Computed values

crystal, space group, case, functional, result
tetragonal TiCaO3 perovskite, -, +0.75% shear strain between [100] and [001], PET-MAD-S 1.6 (machine-learned potential), energy relative to the unstrained cell -3.965 meV/atom; shear stress 0.345 GPa
Ga7AlN4P4, P3m1, +2.25% shear strain between [0001] and [11-20], PET-OMat-S (machine-learned potential), energy relative to the unstrained cell 1.227 meV/atom; shear stress 1.092 GPa
Cr5Ir, P4/mmm, -3% biaxial strain in the (001) plane, MACE-MPA-0 (machine-learned potential), "energy relative to the unstrained cell 16.45 meV/atom; mean in-plane stress, positive in tension -6.821 GPa"
NbOBrI2, C2/m, +1% biaxial strain in the (010) plane, MACE-MPA-0+D3(BJ) (machine-learned potential), "energy relative to the unstrained cell 0.547 meV/atom; mean in-plane stress, positive in tension 0.274 GPa"
Au5Pt, P-62m, -1% uniaxial strain along [1-100], PET-MAD-S 1.6 (machine-learned potential), "energy relative to the unstrained cell 0.550 meV/atom; uniaxial stress, positive in tension -1.052 GPa"
ZrS3, Cmcm, +1% uniaxial strain along [001], rev-vdW-DF2, "energy relative to the unstrained cell 0.836 meV/atom; uniaxial stress, positive in tension 1.348 GPa"
chalcopyrite CuBSe2, I-42d, -1.5% biaxial strain in the (001) plane, vdW-DF-cx, "energy relative to the unstrained cell 3.702 meV/atom; mean in-plane stress, positive in tension -2.193 GPa"
SnAg6SO8, I41/amd, +1% biaxial strain in the (110) plane, r2SCAN, "energy relative to the unstrained cell 0.527 meV/atom; mean in-plane stress, positive in tension 0.757 GPa"